Simulation summary

compound, symmetry, system, functional, result, experiment
ordered Ga0.5Al0.5As, P3m1, -, HSE06@PBE, calculated band gap 1.25 eV, -
AlYO3 (aluminum yttrium oxide), P3m1, -, GGA-PBEsol, unit-cell parameter a 3.316 Å; unit-cell parameter c 6.204 Å; D_calc 4.606 g/cc; average nearest-neighbor distance 1.964 Å; minimum first-shell distance around Y 2.168 Å; distance from Y to its farthest first-shell neighbor 2.285 Å, "AlYO3 (Pnma): density 5.37 g/cm³ (298 K, Ce-activated)"
TiMoVN3 (titanium molybdenum vanadium nitride), Imm2, 3 GPa, GGA-PBEsol, DOS within ~0.2 eV of EF 0.625 states/eV per atom, -
MnSnO4 (manganese tin oxide), Cmmm, -, PET-OMat-S (machine-learned potential), volume per atom 11.2 Å^3/atom, -